Calculated properties

ZrCuGeAs in P4/nmm was studied in DFT-r2SCAN, where its G equals 65.1 GPa, its modulus of elasticity in tension equals 167 GPa, its ν equals 0.28, its ρ equals 7.53 g/cm3, its bulk modulus (K) equals 126 GPa and its universal anisotropy index (5G_V/GR + KV/KR − 6) equals 0.19. Ba2PdAg in P4/mmm was studied in DFT-r2SCAN, where its distance between the nearest barium and palladium atoms equals 3.36 Å and its distance between the nearest barium and silver atoms equals 3.52 Å. The 237Np Mössbauer effect in Na2LaNpO6 in P2_1/c was studied in DFT-r2SCAN, where its Np IS vs. NpAl2 equals -83 mm/s, its nuclear quadrupole coupling constant of neptunium equals 21.34 mm/s, its Vzz(Np) equals 10.9 ×10²¹ V/m² and its EFG asymmetry parameter η at the Np site equals 0.36. Within DFT-r2SCAN, Cu6SnWS8 in F-43m is found to have a Cu 3d orbital occupancy per atom of 9.7, an occupied Cu 3d band center relative to the valence band maximum of -2.32 eV, a Sn 5s orbital occupancy per atom of 1.2, an occupied Sn 5s band center relative to the valence band maximum of -8.83 eV, a Sn 5p orbital occupancy per atom of 2.0 and a W 5d orbital occupancy per atom of 4.9.